Relaxed structures from a DFT study of a free-standing 0.43 nm diameter [100] nanowire of TaN (Fm-3m); 6 atoms per repeat

They can include metastable forms, forms that only their symmetry keeps from distorting, and reference structures, such as a clean host or a free molecule. Many lattices were held, and may come from another functional.

A wire (3 N and 3 Ta atoms), relaxed in PBEsol:
6
Lattice="4.3996 0 0 0 14.3 0 0 -7.15 12.3842" pbc="T F F"
N 0 4.021 4.634
Ta 2.2 4.066 4.912
N 2.2 2.46 6.192
Ta 0 2.817 6.192
Ta 2.2 4.066 7.472
N 0 4.021 7.751

A wire (3 N and 3 Ta atoms), relaxed in r2SCAN:
6
Lattice="4.3996 0 0 0 14.3 0 0 -7.15 12.3842" pbc="T F F"
N 0 3.997 4.646
Ta 2.2 4.109 4.933
N 2.2 2.445 6.192
Ta 0 2.792 6.192
Ta 2.2 4.109 7.451
N 0 3.997 7.738
